## NbMn₂AlC₂ in No. 194
r2SCAN results
largest atomic moment: 2.01 μB
magnetisation: 0.00 T
size of the spin polarisation at Fermi level: 0.00 %
lead of parallel spins over the best other order: -50 meV per magnetic atom